DFT results

- cubic Mg6GeO8 [Fm-3m], conduction-band electrons: r²SCAN+SOC 600 K Seebeck coefficient when doped to 1e+18 carriers per cubic centimeter -458 uV/K, 600 K Seebeck coefficient when doped to 1e+19 carriers per cubic centimeter -264 uV/K, 600 K Seebeck coefficient when doped to 1e+20 carriers per cubic centimeter -100 uV/K
- orthorhombic Ba3AlP3 [Cmce], conduction-band electrons: r²SCAN+SOC (remark: The undoped crystal's own electrons and holes change the coefficient by 10 μV/K or more up to 10¹⁸ per cm³ at 900 K, and the second set's often at heavier doping and lower temperature too. Those values hang on the gap, and on giving electrons and holes the same relaxation time. r2SCAN usually makes a gap too narrow. HSE06 gives these bands a gap of 1.31 eV) 600 K Seebeck coefficient when doped to 1e+18 carriers per cubic centimeter -558 uV/K, 600 K Seebeck coefficient when doped to 1e+19 carriers per cubic centimeter -361 uV/K, 600 K Seebeck coefficient when doped to 1e+20 carriers per cubic centimeter -176 uV/K, 600 K Seebeck coefficient when doped to 1e+21 carriers per cubic centimeter -52 uV/K